Simulation summary

unsupported 6-cation-layer slab model of the rutile (P42/mnm) TiO<sub>2</sub> (110) surface, 2×1, bare film, 2 substitutional N on O sites and 1 O vacancy in each 38 Å² cell, dopants in the surface-most cation layer by one-shot HSE06 on r2SCAN+rVV10 orbitals and geometries (remark: not checked against measurements; one-shot gaps come out too wide in this compound; the k-mesh can miss a band edge) → electron affinity of the surface near the dopants 3.57 eV, electron affinity E<sub>ea</sub> of the film face away from the dopants 4.38 eV, calculated bandgap (counting any surface states) 3.5 eV
loss of one F atom from adsorbed BF<sub>3</sub> to the Ir(100) surface, leaving BF<sub>2</sub>* and F* by optB88-vdW//rev-vdW-DF2 (remark: the same calculation in rev-vdW-DF2 missed its lab check) → E<sub>TS</sub> − E<sub>IS</sub>, with the adsorbed reactant as initial state 0.69 eV, E<sub>TS</sub> − E(gas-phase reactant) 0.42 eV
ZB indium phosphide, carbon-for-indium substitution, defect charge -1, C relaxes away from the ideal site by DFT (PBEsol) (remark: rough, as its electronic state depends on the k-points; the force constants are rough) → k<sub>stretch</sub>(C–P) for the 3 nearest P neighbouring C or its starting site 10.3 eV/Å², C–P stretching force constant for the 4th nearest P among the neighbors of C and of its initial site 0.2 eV/Å²
amorphous Ga-Zn oxide (Ga:Zn = 5:1), O atom (bonded to 3 Ga; 3.63 Å from the defect) at interstitial H (charge +1; as a hydroxyl; nearest metals Ga at 2.3 Å, Ga at 2.4 Å, Ga at 2.7 Å, Ga at 2.9 Å and Ga at 3.1 Å) by HSE06 on r2SCAN geometries (remark: such values missed their lab check; a learned potential made the glass) → NQCC C_Q for ¹⁷O 4.87 MHz
one Cl atom on free-standing monolayer 1H-WSe2 with two Se vacancies, one in each face and as close as they can be by RPBE-D3(0) on r2SCAN+rVV10 geometries (remark: barely checked against measurements) → adsorption energy E<sub>ads</sub> at the most favourable site (referenced to the free atom, positive means bound) 2.79 eV, energy relative to ½ Cl<sub>2</sub>, at its deepest site -1.49 eV, ΔE<sub>trap</sub> at the deepest site (relative to a pristine-sheet adatom, negative if trapped) -1.73 eV
bixbyite indium oxide (Ia-3, No. 206), pair made of a gallium-for-indium substitution and a gallium-for-indium substitution, charge +1, spin 1/2, on the In site with 6 O at a mean 2.18 Å and the In site with 6 O at a mean 2.19 Å, about C1 symmetry, nucleus: In with 6 O at 2.12 to 2.31 Å, 2.31 Å from the atom with the most spin by PBEsol on HSE06 geometries → NQCC of ¹¹⁵In 143 MHz, spin density integrated over the atom's Voronoi cell -0.004 electrons
rutile TiO2 with 1 In for Ti and 1 P for Ti in 16 formula units, lowest arrangement found, stress-free, space group Cm by DD-PBE0 on r2SCAN+rVV10 geometries (remark: not checked against measurements) → calculated bandgap 3.1 eV
amorphous In-Ga-Zn oxide (In:Ga:Zn = 2:1:1), O atom (bonded to 1 In, 1 Ga and 1 Zn; 3.99 Å from the defect) at an O vacancy with one H 2.3 Å away (charge -1; as H on metal; the missing O was bonded to 1 In and 2 Ga; the metals nearest to the vacant site are Ga at 1.7 Å, In at 1.7 Å, Ga at 2.2 Å, Zn at 3.2 Å and In at 3.2 Å) by LAK on r2SCAN geometries (remark: such values missed their lab check; a learned potential made the glass; it may ionize in a larger cell; metals trap two of the electrons, and in HSE06 such forms are almost never as stable as charge +1) → NQCC C_Q for ¹⁷O 4.60 MHz
m-zirconia, titanium-for-zirconium substitution, charge -1, spin 1/2, about C1 symmetry, nucleus: O with 3 Zr at 2.13 to 2.25 Å and 1 Ti at 2.20 Å, 2.2 Å from the atom with the most spin by hybrid DFT (HSE06) → isotropic ¹⁷O hyperfine constant A<sub>iso</sub> 2.27 MHz, ¹⁷O dipolar hyperfine coupling T (A∥ = a<sub>iso</sub> + 2T) -1.40 MHz, oxygen-17 quadrupole coupling constant (QCC) -0.59 MHz, asymmetry parameter η 0.84, spin density integrated over the atom's Voronoi cell 0.010 electrons, net p-electron spin within the atom's projector augmented-wave sphere -0.001 electrons
Rh(100) surface reaction Rh(acac)3* → Rh(CH<sub>3</sub>C(O)CHC(CH<sub>2</sub>)O)(acac)2* + H*, acac: acetylacetonate by rev-vdW-DF2 → C-H separation at the saddle point for the dissociating bond 1.50 Å, magnitude of the TS imaginary frequency with the slab atoms held fixed 851 cm-1, total net Bader charge of the adsorbed species in the TS geometry -0.54 e, ZPE difference between transition state and initial state -0.14 eV
protolytic elimination of HF from HfF<sub>3</sub>I + HI to form HfF<sub>2</sub>I<sub>2</sub> in the gas phase by transition-state theory with Eckart tunneling on PW6B95-D3(BJ)//ωB97X-D3(BJ) (remark: the same calculation in ωB97M-V missed its lab check on rates) → log10 of the high-pressure-limit rate constant (cm³ molecule⁻¹ s⁻¹) at 100 °C -18.3, log10 of the high-pressure-limit rate constant (cm³ molecule⁻¹ s⁻¹) at 200 °C -17.2, log10 of the high-pressure-limit rate constant (cm³ molecule⁻¹ s⁻¹) at 300 °C -16.5, log10 of the high-pressure-limit rate constant (cm³ molecule⁻¹ s⁻¹) at 400 °C -16.0
single O atom inserted into amorphous W<sub>50</sub>Si<sub>20</sub>N<sub>30</sub>, in one simulation cell, at the highest saddle point of the most favorable long-range diffusion path, 1.90, 2.00 and 2.08 Å from neighboring W atoms, excluding zero-point energy by DFT (r2SCAN) (remark: not checked against measurements; an unconverged hop may be higher; for H in metallic glasses such barriers are mostly above the measured ones; a learned potential made the glass) → per-atom activation energy of the permeation coefficient with spin-triplet O<sub>2</sub> gas as the reference -1.16 eV, activation barrier for diffusion 2.39 eV
diamond cubic silicon, pair made of substitutional gallium and an interstitial cobalt atom, charge 0, spin 1, about C3v symmetry, nucleus: Si with 4 Si at 2.36 to 2.39 Å and 1 Co at 2.75 Å, 2.75 Å from the atom with the most spin, mean of 3 alike by hybrid DFT (HSE06) → spin density integrated over the atom's Voronoi cell -0.008 electrons, l = 0 projected spin population in the atom's PAW sphere 0.002 electrons, net p-electron spin within the atom's projector augmented-wave sphere -0.006 electrons, d-projected spin magnetization within the atom's PAW sphere 0.002 electrons
antiferrodistortive strontium titanate, molybdenum-for-titanium substitution, total magnetic moment 1 μB for q = +1 and 2 μB for q = 0 by HISS (remark: depends on the cell's size; may include a distortion of the host itself; this method missed its lab check) → donor level (+/0) above E<sub>v</sub> 3.10 eV, donor level (+/0) below E<sub>c</sub> 0.96 eV
tetragonal tantalum arsenide (I4<sub>1</sub>md, No. 109), freestanding (001) thin film (t = 1.17 nm), asymmetric slab of 8 atomic layers, ordered N adlayer (8.4 atoms/nm²) on the Ta-terminated top surface by PBEsol on rescaled r2SCAN geometries (remark: not checked against measurements) → adsorption energy per N atom relative to ½ N<sub>2</sub> (negative = bound, no ZPE) -1.51 eV
cubic magnesium oxide (Fm-3m, No. 225), pair made of a boron-for-magnesium substitution and a scandium-for-magnesium substitution, in the q = +2 charge state by DFT (r2SCAN) (remark: such values missed their lab check, which had only other elements) → initial-state chemical shift of the Mg 2p binding energy with respect to the defect-free host, averaged over 2 atoms located 3.6 Å from the center of the defect 1.02 eV, defect-induced change in the 2p binding energy of one magnesium atom 4.2 Å from the center of the defect (initial-state model, relative to the perfect crystal) 1.00 eV